First-principles data

[r2SCAN+U] InGaF6 (R-3): magnetic moment = 0.00 μ_B/atom
[r²SCAN] Pt3Te2 (#155): magnetic moment = 0.00 μ_B/atom
[HSE06+D3] As4Se3 (#62): magnetic moment = 0.00 μ_B/atom
[r2SCANh] Dy2Mo3O12 (#113) (remark: 4f moments left out): magnetic moment = 0.00 μ_B/atom
[r²SCAN] Fe3InGe2 (P6/mmm): magnetic moment = 0.00 μ_B/atom
[r²SCAN] Ba3Rh3Tl (#63): magnetic moment = 0.00 μ_B/atom
[r²SCAN] Y2In2S (#166): magnetic moment = 0.00 μ_B/atom
[HSE] Ag2CdSiTeS3 (#8): magnetic moment = 0.00 μ_B/atom
[r²SCAN] BaZnOS (Cmcm): magnetic moment = 0.00 μ_B/atom
[r²SCAN] Pd2InSe3 (#164): magnetic moment = 0.00 μ_B/atom
[r²SCAN] Y3Ge4 (Cmcm): magnetic moment = 0.00 μ_B/atom
[r²SCAN] Sr2OsTaO6 (#12): magnetic moment = 0.10 μ_B/atom
[r2SCAN+rVV10] BaCaF4 (Cmc21): magnetic moment = 0.00 μ_B/atom
[r2SCAN+rVV10] Zr2CuSi4 (Cmcm): magnetic moment = 0.00 μ_B/atom
[r2SCANh] monoclinic GaAlO3 (#12): magnetic moment = 0.00 μ_B/atom
[HSE] BaSrZrNbO6 (#216): magnetic moment = 0.05 μ_B/atom
[r²SCAN] Cu2ZnGeTeS3 (#1): magnetic moment = 0.00 μ_B/atom
[HSE] AgCdAlTe3 (#8): magnetic moment = 0.00 μ_B/atom
[HSEsol] Rb2Te5 (#12): magnetic moment = 0.00 μ_B/atom
[GGA-PBEsol] Pt5HgP (P4/mmm): magnetic moment = 0.00 μ_B/atom
[r2SCAN+D4] ZrGeSb (P4/nmm): magnetic moment = 0.00 μ_B/atom
[r2SCAN+rVV10] La6N5 (P-3m1): magnetic moment = 0.00 μ_B/atom
[r2SCAN+D4] TiSBr (#59): magnetic moment = 0.00 μ_B/atom
[HSE] ilmenite-type MgGeO3: magnetic moment = 0.00 μ_B/atom